First-principles data

* bare RuAl(110), surface Ru atom (bonded to 6 Al and 4 Ru, and to Mo of the adsorbate; 0.2 Å below the adsorbate-free surface's top heavy atom) beside reacted MoF6 (split into F5Mo (on Al and Ru) and F (on Al and Ru)), coverage 1.00 per nm²: r2SCAN+rVV10 (remark: other products may be lower) shortest bond length Ru-Al 2.54 Å, longest bond length Ru-Al 2.73 Å, shortest bond length Ru-Ru 2.71 Å, longest bond length Ru-Ru 2.99 Å, bond length Ru-Mo (to the adsorbate) 2.23 Å